ZnGeN2 (space group R3m) / HSE / calculated smallest direct gap: 0.334 eV [lab value: ZnGeN2 (orthorhombic, Pna21): band gap = 3.3 eV]